{"formula": "H-terminated Si(100)-(2×1) (one H per dimer atom)", "case": "C atom (in C12H30HfN3; bonded to 3 H and C; one of 6 alike) of the adsorbed product of the step Si-H* + Hf(NEt2)4 → Si-Hf(NEt2)3* + HNEt2, θ = 0.85 nm⁻²", "xc": "PBEsol ΔSCF on r2SCAN+rVV10 geometries", "remark": "its lab check passed, but had no case like this; the product may have lower forms", "C 1s BE (vs. E_vac of the adsorbate-free surface, one-point calibration to experiment) [eV]": 289.86}
{"formula": "stack of amorphous SiO2 on monolayer MoS2", "case": "interface #2", "xc": "HSE06+D3(BJ)", "remark": "one small model of the interface; this method missed its lab check", "valence band offset (VBM of monolayer MoS2 less that of amorphous SiO2) [eV]": 2.77, "conduction band offset (CBM of amorphous SiO2 less that of monolayer MoS2) [eV]": 2.58}
{"formula": "SiO2 (amorphous, dried, strained exposed Si, 1.4 free OH/nm²)", "case": "reaction [C4H9S]* + MoCl5 → Cl* + [C4H9S]MoCl4 at a full inhibitor layer of butanethiol (bound by BuSH → C4H9S* + H*; 0.7 per nm²), surface cell area 1.45 nm², p = 10 Pa", "xc": "transition-state theory on optB88-vdW//r2SCAN+rVV10", "remark": "not checked against measurements; an unconfirmed saddle; one patch of a glass that a learned potential made; the slab has a lower form; with estimated vibrations", "log10 of the net rate per site in s⁻¹ at 250 °C, for this reaction in the absence of competing ones": -1.8, "log10 of the net rate per site in s⁻¹ at 400 °C, for this reaction in the absence of competing ones": -1.7, "log10 of the net rate per site in s⁻¹ at 550 °C, for this reaction in the absence of competing ones": -1.6}
{"formula": "CH4 adsorbed on the clean GaN(10-10) surface", "case": "molecular adsorption, coverage 1.01 nm⁻²", "xc": "r2SCAN+rVV10", "remark": "not checked against measurements", "adsorption energy (negative if bound) [eV]": -0.28}
{"formula": "amorphous indium-gallium oxide (2:1 In:Ga)", "case": "metal atom (of those within 4 Å) whose 1s level changes most at interstitial H (charge +1)", "xc": "r2SCAN ΔSCF", "remark": "not checked against measurements; a learned potential made the glass; some sites include a lasting rearrangement of the glass", "site-to-site variation (1σ) in the In 3d core-level shift across the 6 sites where the atom in question is In [eV]": 0.23}
{"formula": "an intermediate of the gas-phase ligand exchange MoF6 + AlH3 → MoHF5 + AlH2F", "case": "singlet, with both the old and the new bonds", "xc": "PW6B95-D3(BJ)//ωB97X-D3(BJ)", "remark": "not checked against measurements", "enthalpy relative to the separated reactants at 298 K [kJ mol⁻¹]": -112.2}
{"formula": "amorphous In-Ga oxide (In:Ga = 1:5)", "case": "Ga atom (bonded to 4 O; 3.42 Å from the defect) at interstitial H (charge +1; as a hydroxyl; nearest metals In at 2.4 Å, Ga at 2.5 Å, In at 2.6 Å, Ga at 3.0 Å and Ga at 3.4 Å)", "xc": "HSE06 on r2SCAN geometries", "remark": "such values missed their lab check; a learned potential made the glass", "⁷¹Ga quadrupole coupling C_Q (eQV_zz/h) [MHz]": 16.5}
{"formula": "amorphous indium-zinc oxide (1:3 In:Zn)", "case": "O atom (bonded to 3 Zn; to 4 Zn without the defect; 1.59 Å from the defect) at interstitial H (charge +1; as a hydroxyl; nearest metals Zn at 2.3 Å, In at 2.5 Å, Zn at 2.7 Å, Zn at 2.7 Å and Zn at 2.8 Å)", "xc": "LAK on r2SCAN geometries", "remark": "such values missed their lab check; a learned potential made the glass; includes a lasting rearrangement of the glass; the sign means little, as η is near 1", "¹⁷O quadrupolar coupling constant C_Q [MHz]": -1.81}
{"formula": "elementary step Si2Cl6* → SiCl2SiCl3* + Cl* on the Si termination of CoSi2(111) at 2.7 nm⁻² Co precoverage", "case": "slab area 1.12 × 10⁻¹⁴ cm² per cell", "xc": "r2SCAN+rVV10//rev-vdW-DF2", "remark": "the same calculation in rev-vdW-DF2 missed its lab check on clean surfaces' barriers; may include the slab's own magnetism; DFT didn't follow the whole path; the saddle is mainly another motion than the bond's breaking; it binds differently on the clean surface", "difference in gas-referenced transition-state energy between the covered and clean surfaces (covered − clean) [eV]": -1.11}
{"formula": "isolated system of one neutral aluminum atom and one neutral krypton atom", "case": "lowest-energy electronic solution found, vs. two non-interacting atoms", "xc": "scalar-relativistic PBE0", "remark": "not checked against measurements", "pair potential V(r) at r = 1.1 Å [eV]": 68.92, "pair potential V(r) at r = 1.2 Å [eV]": 48.38, "pair potential V(r) at r = 1.3 Å [eV]": 33.73, "pair potential V(r) at r = 1.4 Å [eV]": 23.42, "pair potential V(r) at r = 1.5 Å [eV]": 16.27, "pair potential V(r) at r = 1.6 Å [eV]": 11.34}
{"formula": "In2O3 in the amorphous state", "case": "In atom (with a share of the trapped electrons; neighbours O at 2.09, 2.20 and 2.27 Å; nearest metal In at 3.09 Å; 1.62 Å from the defect) at an O vacancy (charge 0; the missing O was bonded to 4 In; nearest metals In at 1.6 Å, In at 2.1 Å, In at 2.1 Å and In at 2.7 Å)", "xc": "r2SCAN ΔSCF", "remark": "not checked against measurements; a learned potential made the glass; it may ionize in a larger cell", "indium 3d core-level binding energy minus its mean value in the film without defects [eV]": -0.34}
{"formula": "amorphous gallium-zinc oxide (5:1 Ga:Zn)", "case": "O atom (bonded to 3 Ga and 1 Zn; 3.26 Å from the defect) at interstitial H (charge -1; as H on metal; nearest metals Ga at 1.6 Å, Ga at 2.4 Å, Ga at 2.9 Å, Ga at 3.0 Å and Zn at 3.1 Å)", "xc": "r²SCAN", "remark": "not checked against measurements; a learned potential made the glass; usually not the lowest form at this charge; without the cell's charged background, about 0.2 eV higher per unit of positive charge; with the core hole its sign may differ", "initial-state O 1s core-level shift (CLS) from the mean O binding energy in the defect-free film [eV]": 0.12, "initial-state ΔBE(O 1s) vs. the same atom without the defect [eV]": -0.09}
{"formula": "CH2NH* dissociation to CH2N* + H* on the HfN(100) surface exposing both Hf and N", "xc": "r2SCAN+rVV10//rev-vdW-DF2", "remark": "not checked against measurements; the program warned about an electronic state", "reaction energy with each species adsorbed separately [eV]": 0.41}
{"formula": "isolated system of one neutral tellurium atom and one neutral lanthanum atom", "case": "lowest-energy electronic solution found, vs. two non-interacting atoms", "xc": "scalar-relativistic r2SCAN", "remark": "not checked against measurements; r2SCAN's free La atom has a configuration that isn't the lowest in CCSD(T)", "pair potential V(r) at r = 1.2 Å [eV]": 153.0, "pair potential V(r) at r = 1.3 Å [eV]": 107.4, "pair potential V(r) at r = 1.4 Å [eV]": 75.30, "pair potential V(r) at r = 1.5 Å [eV]": 52.41, "pair potential V(r) at r = 1.6 Å [eV]": 36.29, "pair potential V(r) at r = 1.8 Å [eV]": 16.20}
{"formula": "Sc-doped tetragonal (P42/nmc) ZrO2 with Sc on 6.25% of cation sites and compensating vacancies on 1.56% of O sites", "case": "coherent with the (001) plane of the polar phase at -1% biaxial strain, in its own most stable orientation, one SQS supercell (Zr30Sc2O63)", "xc": "GGA-PBEsol", "remark": "not checked against measurements", "average ion-clamped dielectric constant ε∞": 5.52}
{"formula": "cubic InCa", "sg": "Pm-3m", "xc": "RPBE + Boltzmann transport with electron-phonon scattering", "remark": "the same calculation in r2SCAN missed its lab check; the lattice has imaginary phonons at 295 K in one or more functionals", "phonon-limited electrical resistivity at 295 K [uOhm cm]": 15.9, "electron mean free path at 295 K, ρλ/ρph [nm]": 7.85}